Compound  Symmetry  System  Theory  Remark  Result
bixbyite In2O3  Ia-3, cubic  S_O center, charge q = 0, n_def = 1×10²⁰ cm⁻³  HSE06 (partly with r²SCAN force constants) + T-matrix and Boltzmann transport  the same calculation in r2SCAN missed its lab check  average phonon-defect scattering rate at 0.5 THz due to force-constant changes only 0.020 ns⁻¹; average phonon-defect scattering rate at 1 THz due to force-constant changes only 0.32 ns⁻¹; average phonon-defect scattering rate at 1.5 THz due to force-constant changes only 1.8 ns⁻¹; average phonon-defect scattering rate at 2 THz due to force-constant changes only 7.5 ns⁻¹; average phonon-defect scattering rate at 3 THz due to force-constant changes only 51 ns⁻¹; average phonon-defect scattering rate at 4 THz due to force-constant changes only 54 ns⁻¹
wurtzite ZnO  -  P_O center, net charge -1 per defect, number density 1 x 10^20/cm^3, scattering by free charge carriers excluded  PBEsol (partly with r²SCAN force constants) + T-matrix and Boltzmann transport  the same calculation in r2SCAN missed its lab check on dopants that give free carriers; the defect's scattering is probably a little low; the change in the bonds probably reaches beyond the atoms calculated; the longest shear waves are probably too slow  average phonon-defect scattering rate at 0.5 THz due to force-constant changes only 0.042 ns⁻¹; average phonon-defect scattering rate at 1 THz due to force-constant changes only 0.69 ns⁻¹
4H-SiC  P6_3mc, hexagonal  Ga_Si center, polytype 4H, site Si_h, q = -1, N_def = 1E20 cm^-3, carrier scattering excluded  r²SCAN + T-matrix and Boltzmann transport  this method missed its lab check on dopants that give free carriers; the defect's scattering is probably a little low  average phonon-defect scattering rate at 2 THz due to force-constant changes only 0.0095 ns⁻¹; average phonon-defect scattering rate at 3 THz due to force-constant changes only 0.050 ns⁻¹; average phonon-defect scattering rate at 4 THz due to force-constant changes only 0.19 ns⁻¹; average phonon-defect scattering rate at 6 THz due to force-constant changes only 2.1 ns⁻¹; average phonon-defect scattering rate at 8 THz due to force-constant changes only 24 ns⁻¹; average phonon-defect scattering rate at 12 THz due to force-constant changes only 31 ns⁻¹
corundum (Al2O3)  -  P_Al center, net charge +2 per defect, number density 1 x 10^20/cm^3, scattering by free charge carriers excluded  HSE06 (partly with r²SCAN force constants) + T-matrix and Boltzmann transport  the same calculation in r2SCAN missed its lab check on dopants that give free carriers; the defect's scattering is probably a little low  average phonon-defect scattering rate at 2 THz due to force-constant changes only 0.19 ns⁻¹; average phonon-defect scattering rate at 3 THz due to force-constant changes only 1.2 ns⁻¹; average phonon-defect scattering rate at 4 THz due to force-constant changes only 4.7 ns⁻¹; average phonon-defect scattering rate at 6 THz due to force-constant changes only 68 ns⁻¹; average phonon-defect scattering rate at 8 THz due to force-constant changes only 99 ns⁻¹; average phonon-defect scattering rate at 12 THz due to force-constant changes only 130 ns⁻¹
diamond cubic Si  Fd-3m, cubic  Hf_Si center, charge state 0, optimized geometry with off-center Hf, 1E20 defects/cc  PBEsol (partly with r²SCAN force constants) + T-matrix and Boltzmann transport  the same calculation in r2SCAN missed its lab check; from a small supercell, whose images affect the defect strongly  average phonon-defect scattering rate at 1 THz due to force-constant changes only 0.38 ns⁻¹; average phonon-defect scattering rate at 1.5 THz due to force-constant changes only 2.2 ns⁻¹; average phonon-defect scattering rate at 2 THz due to force-constant changes only 9.3 ns⁻¹; average phonon-defect scattering rate at 3 THz due to force-constant changes only 220 ns⁻¹; average phonon-defect scattering rate at 4 THz due to force-constant changes only 150 ns⁻¹; average phonon-defect scattering rate at 6 THz due to force-constant changes only 110 ns⁻¹
wurtzite AlN  -  O_N center, net charge +1 per defect, number density 1 x 10^20/cm^3, scattering by free charge carriers excluded  HSE06 (partly with r²SCAN force constants) + T-matrix and Boltzmann transport  the same calculation in r2SCAN missed its lab check on dopants that give free carriers; the defect's scattering is probably a little low  average phonon-defect scattering rate at 2 THz due to force-constant changes only 0.024 ns⁻¹; average phonon-defect scattering rate at 3 THz due to force-constant changes only 0.15 ns⁻¹; average phonon-defect scattering rate at 4 THz due to force-constant changes only 0.51 ns⁻¹; average phonon-defect scattering rate at 6 THz due to force-constant changes only 3.5 ns⁻¹; average phonon-defect scattering rate at 8 THz due to force-constant changes only 27 ns⁻¹; average phonon-defect scattering rate at 12 THz due to force-constant changes only 26 ns⁻¹
ZnInGaO4  R3m, rhombohedral  Ge_Ga center, ordered structure, +1 charge state, defect concentration 1×10²⁰ cm⁻³, electron-phonon scattering neglected  r²SCAN + T-matrix and Boltzmann transport  this method missed its lab check on dopants that give free carriers; the defect's scattering is probably a little low; the real, disordered material conducts heat much less well  average phonon-defect scattering rate at 0.5 THz due to force-constant changes only 0.0020 ns⁻¹; average phonon-defect scattering rate at 1 THz due to force-constant changes only 0.029 ns⁻¹; average phonon-defect scattering rate at 1.5 THz due to force-constant changes only 0.13 ns⁻¹; average phonon-defect scattering rate at 2 THz due to force-constant changes only 0.47 ns⁻¹; average phonon-defect scattering rate at 3 THz due to force-constant changes only 14 ns⁻¹; average phonon-defect scattering rate at 4 THz due to force-constant changes only 6.8 ns⁻¹
ZB GaAs  -  Ag_Ga center, net charge -2 per defect, number density 1 x 10^20/cm^3, scattering by free charge carriers excluded  r²SCAN + T-matrix and Boltzmann transport  this method missed its lab check on dopants that give free carriers; the defect's scattering is probably a little low  average phonon-defect scattering rate at 0.5 THz due to force-constant changes only 0.029 ns⁻¹; average phonon-defect scattering rate at 1 THz due to force-constant changes only 0.68 ns⁻¹; average phonon-defect scattering rate at 1.5 THz due to force-constant changes only 17 ns⁻¹; average phonon-defect scattering rate at 2 THz due to force-constant changes only 81 ns⁻¹; average phonon-defect scattering rate at 3 THz due to force-constant changes only 56 ns⁻¹; average phonon-defect scattering rate at 4 THz due to force-constant changes only 2.2 ns⁻¹
monoclinic Ga2O3  -  La_Ga center, Ga(oct) site, charge state 0, [defect] = 1 × 10²⁰ cm⁻³  r²SCAN + T-matrix and Boltzmann transport  this method missed its lab check  average phonon-defect scattering rate at 1.5 THz due to force-constant changes only 89 ns⁻¹; average phonon-defect scattering rate at 2 THz due to force-constant changes only 39 ns⁻¹; average phonon-defect scattering rate at 3 THz due to force-constant changes only 61 ns⁻¹; average phonon-defect scattering rate at 4 THz due to force-constant changes only 90 ns⁻¹; average phonon-defect scattering rate at 6 THz due to force-constant changes only 78 ns⁻¹
zinc-blende AlAs  F-43m, cubic  Be_Al center, net charge -1 per defect, number density 1 x 10^20/cm^3, scattering by free charge carriers excluded  HSE06 (partly with r²SCAN force constants) + T-matrix and Boltzmann transport  the same calculation in r2SCAN missed its lab check on dopants that give free carriers; the defect's scattering is probably a little low  average phonon-defect scattering rate at 0.5 THz due to force-constant changes only 0.00039 ns⁻¹; average phonon-defect scattering rate at 1 THz due to force-constant changes only 0.011 ns⁻¹; average phonon-defect scattering rate at 1.5 THz due to force-constant changes only 0.094 ns⁻¹; average phonon-defect scattering rate at 2 THz due to force-constant changes only 0.45 ns⁻¹; average phonon-defect scattering rate at 3 THz due to force-constant changes only 7.5 ns⁻¹; average phonon-defect scattering rate at 4 THz due to force-constant changes only 4.3 ns⁻¹
c-BN  -  Be_B center, net charge -1 per defect, number density 1 x 10^20/cm^3, scattering by free charge carriers excluded  PBEsol (partly with r²SCAN force constants) + T-matrix and Boltzmann transport  the same calculation in r2SCAN missed its lab check on dopants that give free carriers; the defect's scattering is probably a little low  average phonon-defect scattering rate at 3 THz due to force-constant changes only 0.014 ns⁻¹; average phonon-defect scattering rate at 4 THz due to force-constant changes only 0.046 ns⁻¹; average phonon-defect scattering rate at 6 THz due to force-constant changes only 0.25 ns⁻¹; average phonon-defect scattering rate at 8 THz due to force-constant changes only 0.91 ns⁻¹; average phonon-defect scattering rate at 12 THz due to force-constant changes only 8.2 ns⁻¹; average phonon-defect scattering rate at 16 THz due to force-constant changes only 38 ns⁻¹
zinc-blende InP  F-43m, cubic  Gd_In center, charge q = 0, n_def = 1×10²⁰ cm⁻³  r²SCAN + T-matrix and Boltzmann transport  this method missed its lab check  average phonon-defect scattering rate at 0.5 THz due to force-constant changes only 0.12 ns⁻¹; average phonon-defect scattering rate at 1 THz due to force-constant changes only 3.3 ns⁻¹; average phonon-defect scattering rate at 1.5 THz due to force-constant changes only 51 ns⁻¹; average phonon-defect scattering rate at 2 THz due to force-constant changes only 43 ns⁻¹; average phonon-defect scattering rate at 3 THz due to force-constant changes only 14 ns⁻¹
beta-Si3N4  P63/m  S on N's site, 2c (on the threefold axis) N site, charge +1, no free-carrier scattering, 1e20 defects/cm³  HSE06 (partly with r²SCAN force constants) + T-matrix and Boltzmann transport  the same calculation in r2SCAN missed its lab check on dopants that give free carriers; the defect's scattering is probably a little low; this method makes the pure crystal's conductivity far too high  average phonon-defect scattering rate at 2 THz due to force-constant changes only 0.14 ns⁻¹; average phonon-defect scattering rate at 3 THz due to force-constant changes only 1.6 ns⁻¹; average phonon-defect scattering rate at 4 THz due to force-constant changes only 2.9 ns⁻¹; average phonon-defect scattering rate at 6 THz due to force-constant changes only 110 ns⁻¹; average phonon-defect scattering rate at 8 THz due to force-constant changes only 96 ns⁻¹; average phonon-defect scattering rate at 12 THz due to force-constant changes only 72 ns⁻¹
C  Fd-3m, cubic  B_C center, net charge -1 per defect, number density 1 x 10^20/cm^3, scattering by free charge carriers excluded  r²SCAN + T-matrix and Boltzmann transport  this method missed its lab check on dopants that give free carriers  average phonon-defect scattering rate at 4 THz due to force-constant changes only 0.0051 ns⁻¹; average phonon-defect scattering rate at 6 THz due to force-constant changes only 0.027 ns⁻¹; average phonon-defect scattering rate at 8 THz due to force-constant changes only 0.089 ns⁻¹; average phonon-defect scattering rate at 12 THz due to force-constant changes only 0.56 ns⁻¹; average phonon-defect scattering rate at 16 THz due to force-constant changes only 4.2 ns⁻¹; average phonon-defect scattering rate at 24 THz due to force-constant changes only 12 ns⁻¹
zinc-blende BAs  -  Sb_As center, charge q = 0, n_def = 1×10²⁰ cm⁻³  PBEsol (partly with r²SCAN force constants) + T-matrix and Boltzmann transport  the same calculation in r2SCAN missed its lab check  average phonon-defect scattering rate at 1.5 THz due to force-constant changes only 0.0069 ns⁻¹; average phonon-defect scattering rate at 2 THz due to force-constant changes only 0.025 ns⁻¹; average phonon-defect scattering rate at 3 THz due to force-constant changes only 0.24 ns⁻¹; average phonon-defect scattering rate at 4 THz due to force-constant changes only 2.9 ns⁻¹; average phonon-defect scattering rate at 6 THz due to force-constant changes only 5.4 ns⁻¹; average phonon-defect scattering rate at 8 THz due to force-constant changes only 4.9 ns⁻¹
zinc-blende Ge0.5Si0.5  -  N_Ge center, ordered model, charge state 0, 1 unpaired spin, off-center N after relaxation, defect density 1e20 cm^-3  PBEsol (partly with r²SCAN force constants) + T-matrix and Boltzmann transport  the same calculation in r2SCAN missed its lab check; leaves out scattering by the defect's spin or reorientation; from a small supercell, whose images affect the defect strongly; the real, disordered material conducts heat much less well  average phonon-defect scattering rate at 0.5 THz due to force-constant changes only 0.049 ns⁻¹; average phonon-defect scattering rate at 1 THz due to force-constant changes only 0.96 ns⁻¹; average phonon-defect scattering rate at 1.5 THz due to force-constant changes only 8.2 ns⁻¹; average phonon-defect scattering rate at 2 THz due to force-constant changes only 69 ns⁻¹; average phonon-defect scattering rate at 3 THz due to force-constant changes only 91 ns⁻¹; average phonon-defect scattering rate at 4 THz due to force-constant changes only 83 ns⁻¹
MgO  Fm-3m  B on Mg's site, charge -1, B relaxed off the site, no free-carrier scattering, 1e20 defects/cm³  r²SCAN + T-matrix and Boltzmann transport  this method missed its lab check on dopants that give free carriers; the defect's scattering is probably a little low  average phonon-defect scattering rate at 2 THz due to force-constant changes only 1.2 ns⁻¹; average phonon-defect scattering rate at 3 THz due to force-constant changes only 9.7 ns⁻¹; average phonon-defect scattering rate at 4 THz due to force-constant changes only 140 ns⁻¹; average phonon-defect scattering rate at 6 THz due to force-constant changes only 190 ns⁻¹; average phonon-defect scattering rate at 8 THz due to force-constant changes only 170 ns⁻¹; average phonon-defect scattering rate at 12 THz due to force-constant changes only 210 ns⁻¹
zinc-blende AlP  F-43m, cubic  Ge_P center, net charge -1 per defect, number density 1 x 10^20/cm^3, scattering by free charge carriers excluded  PBEsol (partly with r²SCAN force constants) + T-matrix and Boltzmann transport  the same calculation in r2SCAN missed its lab check on dopants that give free carriers; the defect's scattering is probably a little low  average phonon-defect scattering rate at 1 THz due to force-constant changes only 0.025 ns⁻¹; average phonon-defect scattering rate at 1.5 THz due to force-constant changes only 0.14 ns⁻¹; average phonon-defect scattering rate at 2 THz due to force-constant changes only 0.58 ns⁻¹; average phonon-defect scattering rate at 3 THz due to force-constant changes only 18 ns⁻¹; average phonon-defect scattering rate at 4 THz due to force-constant changes only 56 ns⁻¹; average phonon-defect scattering rate at 6 THz due to force-constant changes only 38 ns⁻¹